Calculated properties

[RPBE + harmonic transition-state theory on rescaled r2SCAN geometries and vibrations] TaN (tantalum(III) nitride) (P-62m, #189), hydrogen interstitial migration, ∥ [001] (fastest axis), w/o tunneling (remark: not checked against measurements): log10 diffusivity (m²/s, T = 100 °C) = -35.7, log10 diffusivity (m²/s, T = 400 °C) = -22.3, log10 diffusivity (m²/s, T = 800 °C) = -16.1, Arrhenius activation energy E_a of diffusion at 400 °C = 2.23 eV, base-10 logarithm of the Arrhenius prefactor for diffusion in m²/s at 400 °C = -5.6
[RPBE + harmonic transition-state theory on rescaled r2SCAN geometries and vibrations] Nb2N (niobium subnitride) (P-31m, #162), hydrogen interstitial migration, ∥ [001], direction of lowest diffusivity, no quantum tunneling (remark: not checked against measurements; reaching this path from the most stable site may cost more): log10 diffusivity (m²/s, T = 100 °C) = -19.3, log10 diffusivity (m²/s, T = 400 °C) = -13.3, log10 diffusivity (m²/s, T = 800 °C) = -10.6, Arrhenius activation energy E_a of diffusion at 400 °C = 0.99 eV, base-10 logarithm of the Arrhenius prefactor for diffusion in m²/s at 400 °C = -5.9
[r2SCAN+rVV10 + harmonic transition-state theory on rescaled r2SCAN geometries and vibrations] RuAl (Pm-3m), N migration by the interstitial mechanism (remark: not checked against measurements): log10 diffusivity (m²/s, T = 100 °C) = -34.2, log10 diffusivity (m²/s, T = 400 °C) = -21.8, log10 diffusivity (m²/s, T = 800 °C) = -16.0, Arrhenius activation energy E_a of diffusion at 400 °C = 2.06 eV, base-10 logarithm of the Arrhenius prefactor for diffusion in m²/s at 400 °C = -6.3
[r2SCAN+rVV10 + harmonic transition-state theory on rescaled r2SCAN geometries and vibrations] Ti2N (dititanium nitride) (P42/mnm, #136), fluorine interstitial migration, in the (001) plane, where transport is slowest (remark: not checked against measurements): log10 diffusivity (m²/s, T = 100 °C) = -38.2, log10 diffusivity (m²/s, T = 400 °C) = -24.5, log10 diffusivity (m²/s, T = 800 °C) = -18.1, Arrhenius activation energy E_a of diffusion at 400 °C = 2.29 eV, base-10 logarithm of the Arrhenius prefactor for diffusion in m²/s at 400 °C = -7.4
[RPBE + harmonic transition-state theory on rescaled r2SCAN geometries and vibrations] RuSi (Pm-3m), S migration by the interstitial mechanism (remark: not checked against measurements; the small cell strains the interstitial, raising its energy; the small cell strains the saddle, raising its energy; most of the impurity would be trapped at vacancies, so a measured diffusivity would be lower): log10 diffusivity (m²/s, T = 100 °C) = -20.2, log10 diffusivity (m²/s, T = 400 °C) = -14.3, log10 diffusivity (m²/s, T = 800 °C) = -11.6, Arrhenius activation energy E_a of diffusion at 400 °C = 0.98 eV, base-10 logarithm of the Arrhenius prefactor for diffusion in m²/s at 400 °C = -7.0
[PBEsol + harmonic transition-state theory on rescaled r2SCAN geometries and vibrations] Ru2Al3 (I4/mmm), F migration by the interstitial mechanism, in the slowest direction, along [001] (remark: not checked against measurements; the barrier differs much at the rougher settings that chose the path; most of the impurity would be trapped at vacancies, so a measured diffusivity would be lower): log10 diffusivity (m²/s, T = 100 °C) = -35.5, log10 diffusivity (m²/s, T = 400 °C) = -22.7, log10 diffusivity (m²/s, T = 800 °C) = -16.8, Arrhenius activation energy E_a of diffusion at 400 °C = 2.13 eV, base-10 logarithm of the Arrhenius prefactor for diffusion in m²/s at 400 °C = -6.8
[r2SCAN + harmonic transition-state theory] Al (Fm-3m), B migration by the interstitial mechanism (remark: this method missed its lab check on diffusivities): log10 diffusivity (m²/s, T = 100 °C) = -19.7, log10 diffusivity (m²/s, T = 400 °C) = -13.4, log10 diffusivity (m²/s, T = 800 °C) = -10.5, Arrhenius activation energy E_a of diffusion at 400 °C = 1.05 eV, base-10 logarithm of the Arrhenius prefactor for diffusion in m²/s at 400 °C = -5.6
[r2SCAN + harmonic transition-state theory] Mo3Al (Pm-3n, #223), chlorine interstitial migration (remark: not checked against measurements; most of the impurity would be trapped at vacancies, so a measured diffusivity would be lower): log10 diffusivity (m²/s, T = 100 °C) = -10.4, log10 diffusivity (m²/s, T = 400 °C) = -8.7, log10 diffusivity (m²/s, T = 800 °C) = -7.8, Arrhenius activation energy E_a of diffusion at 400 °C = 0.30 eV, base-10 logarithm of the Arrhenius prefactor for diffusion in m²/s at 400 °C = -6.4
[r2SCAN + harmonic transition-state theory] additional C atom in a-WSi2, averaged over structural models, excluding tunneling (remark: not checked against measurements; a cell of the glass isn't fully settled; for H in metallic glasses such barriers are mostly above the measured ones; a learned potential made the glass; may be off by several orders of magnitude): base-10 logarithm of the diffusivity in m²/s at 25 °C = -42.1, base-10 logarithm of the diffusivity in m²/s at 100 °C = -35.0, base-10 logarithm of the diffusivity in m²/s at 400 °C = -22.3
[r2SCAN + harmonic transition-state theory] IrSi (iridium monosilicide) (Pnma, #62), hydrogen interstitial migration, ∥ [010] (fastest axis), w/o tunneling (remark: not checked against measurements): log10 diffusivity (m²/s, T = 100 °C) = -12.1, log10 diffusivity (m²/s, T = 400 °C) = -9.6, log10 diffusivity (m²/s, T = 800 °C) = -8.5, Arrhenius activation energy E_a of diffusion at 400 °C = 0.41 eV, base-10 logarithm of the Arrhenius prefactor for diffusion in m²/s at 400 °C = -6.5
[PBEsol + harmonic transition-state theory on rescaled r2SCAN geometries and vibrations] CoSi (cobalt monosilicide) (P213, #198), carbon interstitial migration (remark: not checked against measurements; most of the impurity would be trapped at vacancies, so a measured diffusivity would be lower): log10 diffusivity (m²/s, T = 100 °C) = -14.4, log10 diffusivity (m²/s, T = 400 °C) = -10.8, log10 diffusivity (m²/s, T = 800 °C) = -9.2, Arrhenius activation energy E_a of diffusion at 400 °C = 0.58 eV, base-10 logarithm of the Arrhenius prefactor for diffusion in m²/s at 400 °C = -6.4
[PBEsol + harmonic transition-state theory on rescaled r2SCAN geometries and vibrations] TiSi2 (titanium disilicide) (Cmcm, #63), fluorine interstitial migration, parallel to [001], where diffusion is fastest (remark: not checked against measurements; most of the impurity would be trapped at vacancies, so a measured diffusivity would be lower): log10 diffusivity (m²/s, T = 100 °C) = -11.8, log10 diffusivity (m²/s, T = 400 °C) = -9.5, log10 diffusivity (m²/s, T = 800 °C) = -8.5, Arrhenius activation energy E_a of diffusion at 400 °C = 0.37 eV, base-10 logarithm of the Arrhenius prefactor for diffusion in m²/s at 400 °C = -6.7
[PBEsol + harmonic transition-state theory on rescaled r2SCAN geometries and vibrations] TiSi (titanium monosilicide) (Pnma, #62), fluorine interstitial migration, parallel to [010], where diffusion is fastest (remark: not checked against measurements; most of the impurity would be trapped at vacancies, so a measured diffusivity would be lower): log10 diffusivity (m²/s, T = 100 °C) = -17.7, log10 diffusivity (m²/s, T = 400 °C) = -12.7, log10 diffusivity (m²/s, T = 800 °C) = -10.3, Arrhenius activation energy E_a of diffusion at 400 °C = 0.84 eV, base-10 logarithm of the Arrhenius prefactor for diffusion in m²/s at 400 °C = -6.3
[r2SCAN+rVV10 + harmonic transition-state theory on rescaled r2SCAN geometries and vibrations] PtAl2 (platinum dialuminide) (Fm-3m, #225), fluorine interstitial migration (remark: not checked against measurements; a lower, broken-up form of the interstitial isn't counted; one hop wasn't confirmed by a DFT saddle, so a barrier may be higher; in at least one functional the barrier is too small to resolve): log10 diffusivity (m²/s, T = 100 °C) = -10.3, log10 diffusivity (m²/s, T = 400 °C) = -9.0, log10 diffusivity (m²/s, T = 800 °C) = -8.4, Arrhenius activation energy E_a of diffusion at 400 °C = 0.22 eV, base-10 logarithm of the Arrhenius prefactor for diffusion in m²/s at 400 °C = -7.3
[r2SCAN + harmonic transition-state theory] Cu (copper) (Fm-3m, #225), sulfur interstitial migration (remark: not checked against measurements; the small cell strains the saddle, raising its energy; most of the impurity would be trapped at vacancies, so a measured diffusivity would be lower): log10 diffusivity (m²/s, T = 100 °C) = -14.6, log10 diffusivity (m²/s, T = 400 °C) = -10.8, log10 diffusivity (m²/s, T = 800 °C) = -9.0, Arrhenius activation energy E_a of diffusion at 400 °C = 0.63 eV, base-10 logarithm of the Arrhenius prefactor for diffusion in m²/s at 400 °C = -6.1
[PBEsol + harmonic transition-state theory on rescaled r2SCAN geometries and vibrations] additional O atom in a-Ta4N, averaged over structural models, excluding tunneling (remark: not checked against measurements; a most stable site has a host atom moved to another place, and a lower one may have been missed; for H in metallic glasses such barriers are mostly above the measured ones; a learned potential made the glass; may be off by several orders of magnitude): base-10 logarithm of the diffusivity in m²/s at 25 °C = -39.1, base-10 logarithm of the diffusivity in m²/s at 100 °C = -32.6, base-10 logarithm of the diffusivity in m²/s at 400 °C = -21.0
[r2SCAN+rVV10 + harmonic transition-state theory on rescaled r2SCAN geometries and vibrations] Ti (titanium) (P63/mmc, #194), carbon interstitial migration, along the fastest diffusion direction, in the (001) plane (remark: the same calculation in r2SCAN missed its lab check on diffusivities): log10 diffusivity (m²/s, T = 100 °C) = -32.7, log10 diffusivity (m²/s, T = 400 °C) = -20.8, log10 diffusivity (m²/s, T = 800 °C) = -15.3, Arrhenius activation energy E_a of diffusion at 400 °C = 1.98 eV, base-10 logarithm of the Arrhenius prefactor for diffusion in m²/s at 400 °C = -5.9
[PBEsol + harmonic transition-state theory on rescaled r2SCAN geometries and vibrations] Mo2C (molybdenum hemicarbide) (Pbcn, #60), hydrogen interstitial migration, ∥ [001] (fastest axis), w/o tunneling (remark: not checked against measurements): log10 diffusivity (m²/s, T = 100 °C) = -15.7, log10 diffusivity (m²/s, T = 400 °C) = -11.5, log10 diffusivity (m²/s, T = 800 °C) = -9.6, Arrhenius activation energy E_a of diffusion at 400 °C = 0.69 eV, base-10 logarithm of the Arrhenius prefactor for diffusion in m²/s at 400 °C = -6.3
[RPBE + harmonic transition-state theory on rescaled r2SCAN geometries and vibrations] TaSi2 (tantalum disilicide) (P6222, #180), fluorine interstitial migration, slowest diffusion direction, almost isotropic (remark: not checked against measurements; most of the impurity would be trapped at vacancies, so a measured diffusivity would be lower): log10 diffusivity (m²/s, T = 100 °C) = -13.6, log10 diffusivity (m²/s, T = 400 °C) = -10.5, log10 diffusivity (m²/s, T = 800 °C) = -9.1, Arrhenius activation energy E_a of diffusion at 400 °C = 0.51 eV, base-10 logarithm of the Arrhenius prefactor for diffusion in m²/s at 400 °C = -6.6
[PBEsol + harmonic transition-state theory on rescaled r2SCAN geometries and vibrations] Ni2Si (dinickel silicide) (Pnma, #62), fluorine interstitial migration, parallel to [010], where diffusion is fastest (remark: not checked against measurements; most of the impurity would be trapped at vacancies, so a measured diffusivity would be lower): log10 diffusivity (m²/s, T = 100 °C) = -11.6, log10 diffusivity (m²/s, T = 400 °C) = -9.5, log10 diffusivity (m²/s, T = 800 °C) = -8.6, Arrhenius activation energy E_a of diffusion at 400 °C = 0.34 eV, base-10 logarithm of the Arrhenius prefactor for diffusion in m²/s at 400 °C = -7.0
[PBEsol + harmonic transition-state theory on rescaled r2SCAN geometries and vibrations] Ru (elemental ruthenium) (P63/mmc, #194), phosphorus interstitial migration, parallel to [001], where diffusion is fastest (remark: not checked against measurements; the small cell strains the interstitial, raising its energy; the small cell strains the saddle, raising its energy; most of the impurity would be trapped at vacancies, so a measured diffusivity would be lower): log10 diffusivity (m²/s, T = 100 °C) = -19.2, log10 diffusivity (m²/s, T = 400 °C) = -13.5, log10 diffusivity (m²/s, T = 800 °C) = -10.8, Arrhenius activation energy E_a of diffusion at 400 °C = 0.95 eV, base-10 logarithm of the Arrhenius prefactor for diffusion in m²/s at 400 °C = -6.4
[PBEsol + harmonic transition-state theory on rescaled r2SCAN geometries and vibrations] additional F atom in a-Ta4N5, averaged over structural models, excluding tunneling (remark: not checked against measurements; a most stable site has a host atom moved to another place, and a lower one may have been missed; an unconverged hop may be higher; for H in metallic glasses such barriers are mostly above the measured ones; a learned potential made the glass; may be off by several orders of magnitude): base-10 logarithm of the diffusivity in m²/s at 25 °C = -57.0, base-10 logarithm of the diffusivity in m²/s at 100 °C = -46.9, base-10 logarithm of the diffusivity in m²/s at 400 °C = -29.0
[PBEsol + harmonic transition-state theory on rescaled r2SCAN geometries and vibrations] CuAl2 (copper dialuminide) (I4/mcm, #140), oxygen interstitial migration, parallel to [001], where diffusion is fastest (remark: not checked against measurements): log10 diffusivity (m²/s, T = 100 °C) = -21.9, log10 diffusivity (m²/s, T = 400 °C) = -14.8, log10 diffusivity (m²/s, T = 800 °C) = -11.5, Arrhenius activation energy E_a of diffusion at 400 °C = 1.18 eV, base-10 logarithm of the Arrhenius prefactor for diffusion in m²/s at 400 °C = -6.0
[RPBE + harmonic transition-state theory on rescaled r2SCAN geometries and vibrations] RhAl (Pm-3m), B migration by the interstitial mechanism (remark: not checked against measurements; most of the impurity would be trapped at vacancies, so a measured diffusivity would be lower): log10 diffusivity (m²/s, T = 100 °C) = -14.4, log10 diffusivity (m²/s, T = 400 °C) = -10.8, log10 diffusivity (m²/s, T = 800 °C) = -9.2, Arrhenius activation energy E_a of diffusion at 400 °C = 0.59 eV, base-10 logarithm of the Arrhenius prefactor for diffusion in m²/s at 400 °C = -6.4
[r2SCAN + harmonic transition-state theory] additional F atom in a-Ta36Si14N50, averaged over structural models, excluding tunneling (remark: not checked against measurements; a cell of the glass isn't fully settled; for H in metallic glasses such barriers are mostly above the measured ones; a learned potential made the glass; may be off by several orders of magnitude): base-10 logarithm of the diffusivity in m²/s at 25 °C = -52.7, base-10 logarithm of the diffusivity in m²/s at 100 °C = -43.4, base-10 logarithm of the diffusivity in m²/s at 400 °C = -27.0
[RPBE + harmonic transition-state theory on rescaled r2SCAN geometries and vibrations] TiN (Fm-3m), O migration by the interstitial mechanism (remark: not checked against measurements; most of the impurity would be trapped at vacancies, so a measured diffusivity would be lower): log10 diffusivity (m²/s, T = 100 °C) = -20.2, log10 diffusivity (m²/s, T = 400 °C) = -13.8, log10 diffusivity (m²/s, T = 800 °C) = -10.8, Arrhenius activation energy E_a of diffusion at 400 °C = 1.06 eV, base-10 logarithm of the Arrhenius prefactor for diffusion in m²/s at 400 °C = -5.9
[PBEsol + harmonic transition-state theory on rescaled r2SCAN geometries and vibrations] additional N atom in a-TiSi, averaged over structural models, excluding tunneling (remark: not checked against measurements; a site's energy may be too low, if the glass itself settled; mostly host atoms move at a saddle, so the prefactor is poor; for H in metallic glasses such barriers are mostly above the measured ones; a learned potential made the glass; may be off by several orders of magnitude): base-10 logarithm of the diffusivity in m²/s at 25 °C = -45.5, base-10 logarithm of the diffusivity in m²/s at 100 °C = -37.7, base-10 logarithm of the diffusivity in m²/s at 400 °C = -23.9
[RPBE + harmonic transition-state theory on rescaled r2SCAN geometries and vibrations] additional H atom in a-TaN, averaged over structural models, excluding tunneling (remark: not checked against measurements; for H in metallic glasses such barriers are mostly above the measured ones; a learned potential made the glass; may be off by several orders of magnitude): base-10 logarithm of the diffusivity in m²/s at 25 °C = -26.9, base-10 logarithm of the diffusivity in m²/s at 100 °C = -22.8, base-10 logarithm of the diffusivity in m²/s at 400 °C = -15.4
[RPBE + harmonic transition-state theory on rescaled r2SCAN geometries and vibrations] Ni2Al3 (P-3m1, #164), carbon interstitial migration, slowest direction, parallel to [001] (remark: not checked against measurements): log10 diffusivity (m²/s, T = 100 °C) = -17.1, log10 diffusivity (m²/s, T = 400 °C) = -12.2, log10 diffusivity (m²/s, T = 800 °C) = -9.9, Arrhenius activation energy E_a of diffusion at 400 °C = 0.82 eV, base-10 logarithm of the Arrhenius prefactor for diffusion in m²/s at 400 °C = -6.0
[r2SCAN+rVV10 + harmonic transition-state theory on rescaled r2SCAN geometries and vibrations] Ni3Al (trinickel aluminide) (Pm-3m, #221), carbon interstitial migration (remark: not checked against measurements; run without spin, though r2SCAN would give the crystal moments): log10 diffusivity (m²/s, T = 100 °C) = -44.0, log10 diffusivity (m²/s, T = 400 °C) = -26.7, log10 diffusivity (m²/s, T = 800 °C) = -18.7, Arrhenius activation energy E_a of diffusion at 400 °C = 2.87 eV, base-10 logarithm of the Arrhenius prefactor for diffusion in m²/s at 400 °C = -5.2
[r2SCAN + harmonic transition-state theory] Ta (elemental tantalum) (Im-3m, #229), fluorine interstitial migration (remark: not checked against measurements): log10 diffusivity (m²/s, T = 100 °C) = -13.9, log10 diffusivity (m²/s, T = 400 °C) = -11.0, log10 diffusivity (m²/s, T = 800 °C) = -9.6, Arrhenius activation energy E_a of diffusion at 400 °C = 0.50 eV, base-10 logarithm of the Arrhenius prefactor for diffusion in m²/s at 400 °C = -7.3
[PBEsol + harmonic transition-state theory on rescaled r2SCAN geometries and vibrations] Nb (Im-3m), N migration by the interstitial mechanism (remark: the same calculation in r2SCAN missed its lab check on diffusivities): log10 diffusivity (m²/s, T = 100 °C) = -26.7, log10 diffusivity (m²/s, T = 400 °C) = -17.8, log10 diffusivity (m²/s, T = 800 °C) = -13.6, Arrhenius activation energy E_a of diffusion at 400 °C = 1.49 eV, base-10 logarithm of the Arrhenius prefactor for diffusion in m²/s at 400 °C = -6.6